DFT results

Mo(CO)6 adsorbed on α-cristobalite SiO2(101) with 4.9 F per nm² (coverage 0.61 per nm², intact) was studied in RPA@PBEsol//r²SCAN+rVV10 (remark: not checked against measurements), where its adsorption energy (negative if bound) equals -0.38 eV.
Within HSE06 ΔSCF on r²SCAN+rVV10 geometries, a C atom (bonded to 2 H, C and S) of intact adsorbed EtSH on amorphous HfO2 with 6.7 F per nm² (coverage 0.84 per nm²) (remark: its lab check passed, but had no case like this; one small patch, and a learned potential made the glass; the surface is metastable, as it has a lower form) is found to have a core-level C 1s binding energy (from the vacuum level of the adsorbate-free surface, calibrated to one measured line) of 291.53 eV.